Simulation summary

Bi2GeO5 (Pnma) was studied in DFT-r2SCAN, where its average Bader volume of Bi equals 19.5 Å3, its average Bader volume of Ge equals 7.4 Å3 and its average Bader volume of O equals 14.6 Å3. Cs₃AuCl₂ (Immm) was studied in r2SCAN+rVV10, where its average Bader volume of Cs equals 39.9 Å3, its average Bader volume of Au equals 49.5 Å3 and its average Bader volume of Cl equals 40.0 Å3.